First-principles data

reaction WF6* → WF5* + F* on Si-terminated tetragonal WSi2(112) precovered with 3.2 N(CH3)2 per nm², 1.24 nm² cell; harmonic transition-state theory on rev-vdW-DF2 (remark: this method missed its lab check on clean surfaces' barriers; any barrier to entering the layer is left out; may be too fast, as any rise to the separated fragments isn't counted); log10 of the reactive sticking coefficient at 300 °C, neglecting site blocking by the layer: 0.0
the reaction TaI5* → TaI4* + I* on Al-terminated Al3Ta(110) precovered with 7.2 CH3 per nm², 1.4 nm² cell; harmonic transition-state theory on rev-vdW-DF2 (remark: this method missed its lab check on clean surfaces' barriers; the layer has a lower arrangement that the search missed; the layer rearranges into a higher form than its reference, and a lower one may exist; any barrier to entering the layer is left out; only an estimate, as no saddle converged; may be too fast, as any rise to the separated fragments isn't counted); log10 of the reactive sticking coefficient at 300 °C, neglecting site blocking by the layer: -2.3
reaction Cu(hfac)(vtms)* → Cu(CF3C(O)CC(CF3)O)(vtms)* + H* on Al-terminated θ-CuAl2(001) precovered with 21.9 Cu per nm², 1.83 nm² cell, hfac: hexafluoroacetylacetonate, vtms: vinyltrimethylsilane, SiC5H12; harmonic transition-state theory on r2SCAN+rVV10//rev-vdW-DF2 (remark: the same calculation in rev-vdW-DF2 missed its lab check on clean surfaces' barriers; the surface itself rearranges; counts from the reactant's rearranged layer; the top may be too high, as its layer is in a higher form than the reactant's; the layer is metastable; may be too fast, as any rise to the separated fragments isn't counted); log10 of the reaction probability per gas-surface collision at 300 °C: 0.0
SiHCl3* → SiCl3* + H* elementary reaction on Si-terminated MnP-type RhSi ((011) facet, axes b < a < c) with an Rh precoverage of 20.2 per nm², 1.58 nm² cell; harmonic transition-state theory on optB88-vdW//rev-vdW-DF2 (remark: the same calculation in rev-vdW-DF2 missed its lab check on clean surfaces' barriers; the path may rise further; only an estimate, as no saddle converged; may be too fast, as any rise to the separated fragments isn't counted; further bonds break past the saddle); log10 of the reaction probability per gas-surface collision at 300 °C: 0.0
SiH3Cl* → SiH2Cl* + H* on Cl-precovered, Si-terminated TaSi2(10-12) (9.2 Cl/nm²), 1.53 nm² cell; harmonic transition-state theory on rev-vdW-DF2 (remark: this method missed its lab check on clean surfaces' barriers; the layer has a lower arrangement that the search missed; the barrier may be too high, as the path starts above the reactants' lowest state; the surface itself rearranges; counts from the reactant's rearranged layer; the top may be too high, as its layer is in a higher form than the reactant's; may include a further rebuilding of the surface; the layer is metastable); log10 of the reactive sticking coefficient at 300 °C, neglecting site blocking by the layer: -15.2
the reaction MoCp(CO)2(NO)* → Mo(cyclo[CCHCHCHCH])(CO)2(NO)* + H* on Mo(321) precovered with 10.8 H per nm², 1.67 nm² cell; harmonic transition-state theory on r2SCAN+rVV10//rev-vdW-DF2 (remark: the same calculation in rev-vdW-DF2 missed its lab check on clean surfaces' barriers; may be too fast, as any rise to the separated fragments isn't counted); log10 of the reactive sticking coefficient at 300 °C, neglecting site blocking by the layer: 0.0
SiH2I2(ads) → SiHI2(ads) + H(ads) on iPr-amd-precovered (1.3 nm⁻²) Ni/Si-terminated NiSi(111), 1.54 nm² cell, iPr-amd: N,N'-diisopropylacetamidinate; harmonic transition-state theory on rev-vdW-DF2 (remark: this method missed its lab check on clean surfaces' barriers; any barrier to entering the layer is left out); log10 of the reactive sticking coefficient at 300 °C, neglecting site blocking by the layer: -0.4
H loss from adsorbed CH3OH to give CH3O* and H* on Ru(0001) after preadsorption of 1.9 C5H5 per nm², 1.59 nm² cell; harmonic transition-state theory on optB88-vdW//rev-vdW-DF2 (remark: the same calculation in rev-vdW-DF2 missed its lab check on clean surfaces' barriers; any barrier to entering the layer is left out); log10 of the reactive sticking coefficient at 300 °C, neglecting site blocking by the layer: -1.4
the reaction RuH2(PF3)4* → RuH2(PF3)3* + PF3* on Al-terminated RuAl(100) precovered with 4.3 C2H5 per nm², 1.61 nm² cell; harmonic transition-state theory on rev-vdW-DF2 (remark: this method missed its lab check on clean surfaces' barriers; the barrier may be too high, as the path starts above the reactants' lowest state; may be too fast, as any rise to the separated fragments isn't counted); log10 of the reactive sticking coefficient at 300 °C, neglecting site blocking by the layer: -14.3
surface reaction N2H4* → NH2NH* + H* on the (211) face of iridium at an initial methylcyclopentadienyl (MeCp) coverage of 1.6 nm⁻², 1.82 nm² cell; harmonic transition-state theory on r2SCAN+rVV10//rev-vdW-DF2 (remark: the same calculation in rev-vdW-DF2 missed its lab check on clean surfaces' barriers; any barrier to entering the layer is left out); log10 of the reactive sticking coefficient at 300 °C, neglecting site blocking by the layer: 0.0
the reaction Rh(CH2CHCH2)(CO)2* → Rh(CH2CHCH)(CO)2* + H* on Rh(211) precovered with 7.5 CO per nm², 1.07 nm² cell; harmonic transition-state theory on r2SCAN+rVV10//rev-vdW-DF2 (remark: the same calculation in rev-vdW-DF2 missed its lab check on clean surfaces' barriers; the barrier may be too high, as the path starts above the reactants' lowest state; the layer rearranges into a higher form than its reference, and a lower one may exist; the slab's lower magnetic state isn't used; may be too fast, as any rise to the separated fragments isn't counted); log10 of the reactive sticking coefficient at 300 °C, neglecting site blocking by the layer: 0.0
reaction Sc(N(CH3)2)3* → Sc(N(CH3)2)2* + N(CH3)2* on Al/Sc-terminated Al3Sc(111) precovered with 3.4 N(CH3)2 per nm², 2.03 nm² cell; harmonic transition-state theory on rev-vdW-DF2 (remark: this method missed its lab check on clean surfaces' barriers; the layer rearranges into a higher form than its reference, and a lower one may exist; may be too fast, as any rise to the separated fragments isn't counted); log10 of the reactive sticking coefficient at 300 °C, neglecting site blocking by the layer: -6.9